Er4RhIn (space group F-43m) was studied in DFT (r2SCAN), where its Er 5d partial density of states at the Fermi level per eV per Er atom equals 0.46, its Rh 4d partial density of states at the Fermi level per eV per Rh atom equals 0.12, its In 5s partial density of states at the Fermi level per eV per In atom equals 0.007 and its In 5p partial density of states at the Fermi level per eV per In atom equals 0.20. Ga₂Zn₂La (space group No. 139) was studied in DFT (r2SCAN), where its La 5d partial density of states at the Fermi level per eV per La atom equals 0.47, its La 4f partial density of states at the Fermi level per eV per La atom equals 0.083, its Zn 3d partial density of states at the Fermi level per eV per Zn atom equals 0.010, its Ga 4s partial density of states at the Fermi level per eV per Ga atom equals 0.022 and its Ga 4p partial density of states at the Fermi level per eV per Ga atom equals 0.28. Pt₄PdLa₂Ge₃ (space group No. 115) was studied in DFT (r2SCAN), where its La 5d partial density of states at the Fermi level per eV per La atom equals 0.63, its La 4f partial density of states at the Fermi level per eV per La atom equals 0.090, its Pd 4d partial density of states at the Fermi level per eV per Pd atom equals 0.41, its Pt 5d partial density of states at the Fermi level per eV per Pt atom equals 0.38, its Ge 4s partial density of states at the Fermi level per eV per Ge atom equals 0.040 and its Ge 4p partial density of states at the Fermi level per eV per Ge atom equals 0.55. Pt₁₄NbTi (space group No. 123) was studied in DFT (r2SCAN), where its Ti 3d partial density of states at the Fermi level per eV per Ti atom equals 0.54, its Nb 4d partial density of states at the Fermi level per eV per Nb atom equals 0.36 and its Pt 5d partial density of states at the Fermi level per eV per Pt atom equals 0.88. Within r²SCAN+rVV10, TlFr₂Br₄ (space group No. 139) is found to have a Tl 6s partial density of states at the Fermi level per eV per Tl atom of 0.33, a Tl 6p partial density of states at the Fermi level per eV per Tl atom of 0.048 and a Br 4p partial density of states at the Fermi level per eV per Br atom of 0.12. BaMgPd2 (space group R-3m) was studied in DFT (r2SCAN), where its Ba 5d partial density of states at the Fermi level per eV per Ba atom equals 0.55 and its Pd 4d partial density of states at the Fermi level per eV per Pd atom equals 0.12. Ba4LaTi5O15 (space group C2/m) was studied in r²SCAN+U, where its Ba 5d partial density of states at the Fermi level per eV per Ba atom equals 0.018, its La 5d partial density of states at the Fermi level per eV per La atom equals 0.024, its La 4f partial density of states at the Fermi level per eV per La atom equals 0.028, its Ti 3d partial density of states at the Fermi level per eV per Ti atom equals 0.63 and its O 2p partial density of states at the Fermi level per eV per O atom equals 0.013. Within DFT (r2SCAN), Ba3CrN3 (space group Cmcm) is found to have a Ba 5d partial density of states at the Fermi level per eV per Ba atom of 0.49, a Cr 3d partial density of states at the Fermi level per eV per Cr atom of 0.72 and a N 2p partial density of states at the Fermi level per eV per N atom of 0.090.